First-principles data

HCOOH(ad) → CHOH(ad) + O(ad) on Cp/Rh(211) (Cp precoverage 1.7 × 10¹⁴ cm⁻²), 1.78 nm² cell by r2SCAN+rVV10//rev-vdW-DF2 (remark: the same calculation in rev-vdW-DF2 missed its lab check on clean surfaces' barriers; the barrier may be too high, as the path starts above the reactants' lowest state; the search may have missed a lower arrangement of the layer; the slab's lower magnetic state isn't used) => barrier height from the adsorbed reactant to the transition state 1.07 eV, reverse reaction barrier with respect to separately adsorbed products 1.36 eV
reaction Ni(iPr-dad)2* → Ni(CH3CH(CH3)NCHCHNC(CH3)CH3)(iPr-dad)* + H* on Ni/Si-terminated NiSi(111) precovered with 3.9 CH3 per nm², 1.54 nm² cell, iPr-dad: 1,4-diisopropyl-1,4-diazabutadiene by RPBE//rev-vdW-DF2 (remark: the reactant is unbound in this method, so this means little) => barrier height from the adsorbed reactant to the transition state 1.54 eV
bond-breaking step CH3OH* → CH3O* + H* on oxygen-precovered ruthenium (0001), 11.8 O nm⁻², 1.02 nm² cell by RPBE//rev-vdW-DF2 => barrier height from the adsorbed reactant to the transition state 1.40 eV, reverse reaction barrier with respect to separately adsorbed products 0.76 eV, Ea,app (from the gas-phase reactant) 1.42 eV, ETS(covered) − ETS(clean), both relative to the gas phase 0.70 eV
Mo(PF3)6* dissociation into Mo(PF3)5* and PF3* on N-precovered Mo(110) (4.6 N/nm²), 1.75 nm² cell by RPBE//rev-vdW-DF2 (remark: the layer rearranges into a higher form than its reference, and a lower one may exist; the search may have missed a lower arrangement of the layer; only an estimate, as no saddle converged; the reactant is unbound in this method, so this means little) => barrier height from the adsorbed reactant to the transition state 2.86 eV